- PaNiSi (protactinium nickel silicide) (space group P6₃/mmc, hexagonal): r2SCAN magnetic moment per atom 0.24 Bohr magnetons per atom
- V3MoO6 (space group R3): r²SCAN+U magnetic moment per atom 0.00 Bohr magnetons per atom
- LiNiWCl₆ (lithium nickel tungsten chloride) (space group P222₁, orthorhombic): r²SCAN+U+rVV10 magnetic moment per atom 0.00 Bohr magnetons per atom
- Lu₂B₃ (lutetium boride) (space group R3̄m, rhombohedral): r2SCAN magnetic moment per atom 0.00 Bohr magnetons per atom
- intermetallic HfCoInAl₄ (space group P4/mmm, tetragonal): r2SCAN magnetic moment per atom 0.00 Bohr magnetons per atom
- orthorhombic CsCu₅S₃: PBE magnetic moment per atom 0.00 Bohr magnetons per atom
- cubic PbMoO₃: r²SCAN+rVV10 magnetic moment per atom 0.00 Bohr magnetons per atom
- intermetallic CeCuGa (space group P6̄2m, hexagonal): PBE magnetic moment per atom 0.00 Bohr magnetons per atom
- SrTcO₄ (strontium technetium oxide) (space group I4₁/a, tetragonal): PBE magnetic moment per atom 0.00 Bohr magnetons per atom
- Ni2Mn2FeF10 (space group P42/mnm): r²SCAN+U magnetic moment per atom 0.00 Bohr magnetons per atom
- intermetallic LuZrSn₄ (space group I4₁md, tetragonal): r2SCAN magnetic moment per atom 0.00 Bohr magnetons per atom
- Eu₂AsH₂ (space group P3̄m1, trigonal): r2SCAN (remark: the magnetic order is undecided) magnetic moment per atom 2.60 Bohr magnetons per atom
- Co₂Se₃S₁₂ (space group R3, rhombohedral): PBE magnetic moment per atom 0.00 Bohr magnetons per atom
- Ta3Si5P (space group C2): r2SCAN magnetic moment per atom 0.00 Bohr magnetons per atom
- TcMnB (technetium manganese boride) (space group P6₂22, hexagonal): r2SCAN magnetic moment per atom 0.00 Bohr magnetons per atom
- LiAlSiTe4 (space group I-4): r²SCAN+rVV10 magnetic moment per atom 0.00 Bohr magnetons per atom
- MgTiVO4 (space group P4122): r2SCAN magnetic moment per atom 0.00 Bohr magnetons per atom
- MoCrNi₂P₄ (molybdenum chromium nickel phosphide) (space group P6̄m2, hexagonal): r2SCAN magnetic moment per atom 0.00 Bohr magnetons per atom
- RbMn₂P₂H (space group C2/m, monoclinic): r2SCAN magnetic moment per atom 0.00 Bohr magnetons per atom
- Y(OH)₂F (space group Pmmn, orthorhombic): r²SCAN+rVV10 magnetic moment per atom 0.00 Bohr magnetons per atom
- CsHg₄Sb₃ (cesium mercury antimonide) (space group P4/mmm, tetragonal): r2SCAN magnetic moment per atom 0.00 Bohr magnetons per atom
- Na₂HfF₆ (sodium hafnium fluoride) (space group R3, rhombohedral): HSE06 magnetic moment per atom 0.00 Bohr magnetons per atom
- BeAl₂S₄ (beryllium aluminum sulfide) (space group Fd3̄m, cubic): r2SCAN magnetic moment per atom 0.00 Bohr magnetons per atom
- SrPbP₂Se₆ (space group Pc, monoclinic): r²SCAN+rVV10 magnetic moment per atom 0.00 Bohr magnetons per atom